First-principles data

| crystal | system | theory | remark | result |
|---|---|---|---|---|
| added lithium atom in amorphous SiO2 with OH/Si = 1/6 | in charge state +1, EF = (E_VBM + E_CBM)/2, averaged over the most favourable site per cell | HSE06 on r2SCAN geometries | not checked against measurements; the glass is a bond-switching model | solution energy relative to an isolated Li atom -3.97 eV |
| freestanding (111)-oriented cubic Fm-3m ZrO2 thin film with a thickness of 5 cation layers | at -1.5% biaxial strain, bare, held to its symmetry | LDA on r2SCAN+rVV10 geometries | not checked against measurements; keeps its phase only while its symmetry is held | E_surf (mean of both faces, relative to the equally strained crystal) 1.14 J m-2; formation energy from unstrained monoclinic (P21/c) bulk 400.1 meV per cation; abs(E_vac(top face) − E_vac(bottom face)) 0.00 eV |